CH2CH adsorbed on Al-terminated D023-ZrAl3(110)
functional: r2SCAN+rVV10//rev-vdW-DF2
remark: the same calculation in rev-vdW-DF2 missed its lab check
formation energy (against CH4(g) and H2(g)): 2.07 eV

COOH adsorbed on Ru(10-15) precovered with 1.2 dmbd per nm², 1.69 nm² cell, dmbd: 2,3-dimethylbutadiene
functional: RPBE//rev-vdW-DF2
remark: the same calculation in rev-vdW-DF2 missed its lab check on clean surfaces
formation energy (against H2O(g), CH4(g) and H2(g)): 1.53 eV

amorphous indium gallium zinc oxide (In:Ga:Zn = 5:1:6 in atomic ratio) with interstitial chlorine, at a site where it rests at charge -1 as a chloride ion, with Cl bonded to Zn at 2.42 Å, Ga at 2.63 Å, Zn at 2.79 Å, In at 2.84 Å, Fermi level at the conduction band minimum, against ½Cl2
functional: r2SCAN
remark: a learned potential made the glass; not checked against measurements; one site in one model
formation energy (charge -1): -1.09 eV

oxygen interstitial (O_i) in the vicinity of the SiO₂–4H-SiC(11̄00) interface, 0.0 Å into the 4H-SiC from interface 2, bonded to 1 C + 1 Si at charge +1, bonded to 2 Si at charge -2, Fermi level at the VBM of 4H-SiC, against O2 molecules
functional: HSE06
remark: one site in one model; not checked against measurements
formation energy (charge +1): -0.49 eV
formation energy (charge 0): -0.60 eV

CHCC(CH)O/Ir(100) adsorption system
functional: RPBE//rev-vdW-DF2
remark: the same calculation in rev-vdW-DF2 missed its lab check
formation energy (against CH4(g), H2O(g) and H2(g)): 5.36 eV

In-site vacancy near the interface of Al₂O₃ atop In-terminated InP(001), 0.2 Å into the InP from interface 1, the upper cation-terminated (001) face of InP against Al2O3, at a site bonded to 3 O + 2 P, Fermi level at the VBM of InP, against tetragonal In
functional: HSE06
remark: one site in one model; not converged with the cell's size; a hybrid's energy for a metal is a doubtful reference; not checked against measurements
formation energy (charge -3): 6.56 eV

SiCl adsorbed on CsCl-type RuSi(110), Ru/Si termination, P precoverage 6.2 nm⁻², 0.97 nm² cell
functional: r2SCAN+rVV10//rev-vdW-DF2
remark: the same calculation in rev-vdW-DF2 missed its lab check on clean surfaces
formation energy (against SiH4(g), HCl(g) and H2(g)): -1.17 eV
change in adsorption energy from the clean surface (positive if weaker): 0.41 eV

interstitial Cl near the a-HfO₂/a-In₃GaZn₂O₈ interface, 0.3 Å into the amorphous In3GaZn2O8 from interface 2, bonded to 1 O + 1 Zn at charge +1, bonded to 2 Hf + 1 Zn at charge -1, Fermi level at the VBM of amorphous In3GaZn2O8, against Cl2 molecules
functional: HISS
remark: one site in one model; includes a wider rearrangement of the stack; not converged with the cell's size; not checked against measurements
formation energy (charge +1): 0.24 eV
formation energy (charge 0): 2.99 eV

SiHCl₂ on Si-terminated Mo₃Si(110) with 5.9 I atoms per nm² preadsorbed, 1.35 nm² cell
functional: r2SCAN+rVV10//rev-vdW-DF2
remark: the same calculation in rev-vdW-DF2 missed its lab check on clean surfaces; an adsorbed state may be short-lived
formation energy (against HCl(g), SiH4(g) and H2(g)): -0.83 eV
change in adsorption energy from the clean surface (positive if weaker): 2.07 eV

cyclo[C(CHCH2)CCHCHCH] adsorbed on Al-terminated NiAl(100)
functional: r2SCAN+rVV10//rev-vdW-DF2
remark: the same calculation in rev-vdW-DF2 missed its lab check
formation energy (against CH4(g) and H2(g)): 6.81 eV

amorphous indium gallium zinc oxide (In:Ga:Zn = 4:1:1 in atomic ratio) with interstitial chlorine, at a site where it rests at charge -1 as a chloride ion, with Cl bonded to In at 2.60 Å, In at 2.77 Å, In at 2.85 Å, In at 2.87 Å, Fermi level at the conduction band minimum, against ½Cl2
functional: DD-PBE0
remark: a learned potential made the glass; not checked against measurements; one site in one model
formation energy (charge -1): -0.58 eV

CCHCHCHCC/Pt(111) adsorption system
functional: r2SCAN+rVV10//rev-vdW-DF2
remark: the same calculation in rev-vdW-DF2 missed its lab check
formation energy (against CH4(g) and H2(g)): 7.42 eV

In_Al defect near the interface between amorphous Al₂O₃ and the amorphous InGaZn₄O₇ beneath it, 5.1 Å into the amorphous Al2O3 from interface 2, at a site bonded to 5 O, Fermi level at the VBM of amorphous InGaZn4O7, against tetragonal In and fcc Al
functional: HISS
remark: one site in one model; a hybrid's energy for a metal is a doubtful reference; not checked against measurements
formation energy (charge 0): 4.33 eV

In_Hf defect near the interface between amorphous HfO₂ and the amorphous InGa₃Zn₂O₈ beneath it, 0.6 Å into the amorphous HfO2 from interface 2, at a site bonded to 6 O, Fermi level at the VBM of amorphous InGa3Zn2O8, against tetragonal In and hcp Hf
functional: HISS
remark: one site in one model; a hybrid's energy for a metal is a doubtful reference; not checked against measurements
formation energy (charge 0): 7.98 eV
formation energy (charge -1): 9.34 eV

cyclo[C(CH₃)N(CH₃)SiN(CH₃)] on the mixed Ni/Si-terminated (010) surface of NiSi (b < a < c setting)
functional: RPBE//rev-vdW-DF2
remark: the same calculation in rev-vdW-DF2 missed its lab check
formation energy (against CH4(g), NH3(g), SiH4(g) and H2(g)): 5.24 eV

Co(tmeda)Cl adsorbed on Co/Si-terminated CoSi2(110), tmeda: tetramethylethylenediamine
functional: RPBE//rev-vdW-DF2
remark: the same calculation in rev-vdW-DF2 missed its lab check; some starts fell apart, so it may be short-lived
formation energy (against Co(s), CH4(g), NH3(g), HCl(g) and H2(g)): 6.45 eV